According to DFT (PBEsol), GeSi5N8 [R-3m] (+1.5% biaxial strain in the (0001) plane) has a computed band gap of 2.14 eV.

As measured, unstrained BN (hexagonal, P63/mmc) has a band gap of 6.4 eV (approximate). According to GW (G0W0 from PBE), h-BN [P63/mmc] (-3% biaxial strain in the (0001) plane, other dimensions held) has a computed band gap of 5.48 eV.